Calculated properties

formula, space group, theory, remark, computed band gap [eV], lab value
CdZnAs₄, P4₁, HSE06, -, 1.57, -
GeO₂, I4/m, B3LYP, -, 4.89, "GeO2 (rutile, P42/mnm): band gap 4.68 eV"
RbSrBi, Pnma, r2SCAN, -, 1.18, -
BaCeP₂, R-3m, HSE06, -, 1.04, -
ThInSnSb, P2₁/m, r2SCAN, -, 0.00, -
Rb₂TaSbO₆, Fm-3m, r2SCAN, -, 2.87, -
Nd2MoO6, C2/c, HSE06, 4f levels left out, 3.48, -
Sc₃MgAl₁₂, Im-3m, r2SCAN, -, 0.00, -
Sc₂SeS, P-6m2, r2SCAN, -, 0.00, -
TcI3, Pmmn, HSE06, -, 1.42, -
MgZnO₂, Pmc2₁, HSE06, -, 3.84, Mg0.5Zn0.5O (alloy): band gap 4.5 eV (film)
ScAl₃O₆, Cm, HSE06, -, 6.13, -
GdWN₃, Pna2₁, r2SCAN, -, 1.41, -
YTiTaO₆, Pna2₁, r2SCAN, -, 3.70, -
Tl₂Si₂O₅, Pbcn, G0W0 with spin-orbit coupling, -, 4.23, -
Ga2GeSi2As2Se2, P21, r²SCANh, -, 1.86, -
LiBa2Bi, Fm-3m, r²SCANh, -, 0.00, -
Bi₄As₄O₁₁S, P-1, r²SCAN+D4, -, 1.13, -
Rh₃PbBiS₂, R-3m, r2SCAN, -, 0.00, -
W2Se3S, P-6m2, HSE06+D3, -, 1.00, -
As2Te2Se, R-3m, HSE06+D3, -, 0.76, "As2Te2Se (amorphous): optical gap 0.83 eV (298 K, glass; edge at 15% transmission, 0.178 cm thick (absorption about 8 cm-1), optical transmission)"
RbBa₂Zr₂N₄F, I4/mmm, HSE06, -, 2.18, -
AlS, P6₃/mmc, HSE06+D3, -, 2.00, -
PrBiHf₂O₇, Cc, HSE06, 4f levels left out, 4.96, -